Simulation summary

Calculations on MoTeS in R3m with r2SCAN+rVV10 yield an average electron effective mass of 0.63 m₀. Calculations on CaYV$_{2}$O$_{6}$ in Pc with r2SCAN+U yield an average electron effective mass of 3.60 m₀. Calculations on KPm2AgS4 in Cmcm with r2SCAN+rVV10 yield an average electron effective mass of 0.75 m₀. Calculations on Fr$_{3}$ICl$_{2}$ in P-3m1 with r2SCAN+rVV10 yield an average electron effective mass of 0.35 m₀. Calculations on C$_{12}$H$_{11}$Cl$_{2}$N$_{5}$O$_{2}$ in P-1 with r2SCAN+rVV10 yield an average electron effective mass of 13.00 m₀. With r2SCAN meta-GGA, we obtain for MgGa$_{4}$S$_{7}$ in Pmn2$_{1}$ an average electron effective mass of 0.32 m₀. With r2SCAN meta-GGA, we obtain for AgPtRhO$_{4}$ in Imma an average electron effective mass of 0.84 m₀. With r2SCAN+U, we obtain for Ga$_{2}$CrVO$_{6}$ in R3 an average electron effective mass of 7.20 m₀. Calculations on Ca$_{2}$Ga$_{2}$O$_{2}$Se$_{3}$ in P-3m1 with r2SCAN+rVV10 yield an average electron effective mass of 0.20 m₀. Calculations on AgTiO(PO4) in C2/c with r2SCAN meta-GGA yield an average electron effective mass of 2.10 m₀. With r2SCAN meta-GGA, we obtain for TiSnF6 in C2/c an average electron effective mass of 25.00 m₀. With r2SCAN meta-GGA, we obtain for Ba2YBiO6 in R-3 an average electron effective mass of 0.56 m₀. Calculations on CH$_{8}$BLiN$_{2}$O in C2/c with r2SCAN+rVV10 yield an average electron effective mass of 2.20 m₀. With r2SCAN+U, we obtain for Rb$_{3}$NaMn$_{2}$O$_{8}$ in P-3m1 an average electron effective mass of 4.80 m₀. With r2SCAN+rVV10, we obtain for CsPb3Cl7 in C2/m an average electron effective mass of 0.54 m₀. Calculations on Ba3Tb2O5Cl2 in I4/mmm with r2SCAN meta-GGA yield an average electron effective mass of 0.70 m₀. Calculations on Ca$_{2}$AgScSe$_{4}$ in P2/m with r2SCAN meta-GGA yield an average electron effective mass of 0.62 m₀. Calculations on Sb2Te3 in P-3m1 with r2SCAN+rVV10 yield an average electron effective mass of 0.14 m₀. Calculations on AlCrS3 in Cmc21 with r2SCAN+rVV10 yield an average electron effective mass of 1.20 m₀. With r2SCAN+rVV10, we obtain for Gd$_{4}$OsBr$_{4}$ in C2/c an average electron effective mass of 2.00 m₀. Calculations on BaAuCmSe$_{3}$ in Cmcm with r2SCAN+rVV10 yield an average electron effective mass of 1.10 m₀. Calculations on C15H13MnNO5 in P-1 with r2SCAN+rVV10 yield an average electron effective mass of 3.70 m₀. Calculations on Zn$_{2}$Se$_{3}$O$_{8}$ in C2/c with r2SCAN meta-GGA yield an average electron effective mass of 1.20 m₀. With r2SCAN+U, we obtain for Sr$_{2}$Cr$_{2}$O$_{7}$ in P-1 an average electron effective mass of 16.00 m₀.